DFT results

| crystal | system | theory | remark | result |
|---|---|---|---|---|
| InGaZnO4 (amorphous, low density, 4.75 g/cm³) | O atom (bonded to 2 In and 1 Ga at 1.86 to 2.15 Å), melt-quench model no. 4, without defects | HSE06 on r2SCAN geometries | such values missed their lab check; a learned potential made the glass | ¹⁷O quadrupole coupling constant (C_Q) 6.34 MHz |
| amorphous InGaO_x (In/Ga = 1/1) | O atom (bonded to 3 In and 1 Ga at 1.88 to 2.40 Å), melt-quench model no. 2, without defects | LAK on r2SCAN geometries | such values missed their lab check; a learned potential made the glass | ¹⁷O quadrupole coupling constant (C_Q) -1.94 MHz |
| amorphous GaZnO_x (Ga/Zn = 1/1) | O atom (bonded to 3 Ga; 2.78 Å from the defect) at interstitial H (charge -1; as a hydroxyl; nearest metals Ga at 2.4 Å, Ga at 2.5 Å, Zn at 2.5 Å, Ga at 2.7 Å and Ga at 2.9 Å) | HSE06 on r2SCAN geometries | such values missed their lab check; a learned potential made the glass; metals trap two of the electrons, and in HSE06 such forms are almost never as stable as charge +1; includes a lasting rearrangement of the glass | ¹⁷O quadrupole coupling constant (C_Q) 5.55 MHz |
| amorphous oxide with a metal composition of In:Ga:Zn = 3:1:2 | O atom (bonded to 2 In and 1 Ga; 3.78 Å from the defect) at an O vacancy holding one H (charge +1; as H on metal; the missing O was bonded to 2 In and 2 Zn; nearest metals Zn at 1.9 Å, In at 2.1 Å, In at 2.9 Å, Zn at 3.1 Å and Ga at 3.1 Å) | HSE06 on r2SCAN geometries | such values missed their lab check; a learned potential made the glass | ¹⁷O quadrupole coupling constant (C_Q) 5.64 MHz |
| amorphous oxide with a metal composition of In:Ga:Zn = 2:1:1 | O atom (bonded to 2 In, 1 Ga and 1 Zn at 1.94 to 2.32 Å), melt-quench model no. 1, without defects | HSE06 on r2SCAN geometries | such values missed their lab check; a learned potential made the glass | ¹⁷O quadrupole coupling constant (C_Q) 2.53 MHz |
| amorphous oxide with a metal composition of In:Ga:Zn = 1:1:2 | O atom (bonded to 2 In and 2 Zn at 1.94 to 2.07 Å), melt-quench model no. 4, without defects | DFT (r2SCAN) | such values missed their lab check; a learned potential made the glass | ¹⁷O quadrupole coupling constant (C_Q) -1.50 MHz; asymmetry parameter η of the electric field gradient tensor 0.73 |